First-principles data

When PtGeS [#29] (600 K) is calculated with DFT (r2SCAN), the lattice contribution to the thermal conductivity along a within one grain of size 100 nm is 6.4 W m⁻¹ K⁻¹, the κL ∥ b (within one 100 nm grain) is 5.1 W m⁻¹ K⁻¹ and the lattice thermal conductivity along the c axis within a single 100 nm grain is 7.1 W m⁻¹ K⁻¹.
We ran DFT (r2SCAN) on Ba2ZrTiO6 [#225] and found that its temperature coefficient of the band gap at 300 K is -0.23 meV/K, its ΔEg(ZPR) is -412 meV, its vibrational correction to the energy gap at 300 K including zero-point motion is -433 meV, its temperature-induced bandgap shift from 0 K to 300 K is -21 meV and its isotropic average of the electronic dielectric tensor is 5.10.